According to PET-OMat-S (machine-learned potential), cubic gallium antimonide (Fm3̄m) has an atomic volume of 24.1 Å³ per atom.